Calculated properties

- orthorhombic La5In2Te2 (Cmce, #64): r2SCAN+rVV10 magnetic moment 0.31 μB per atom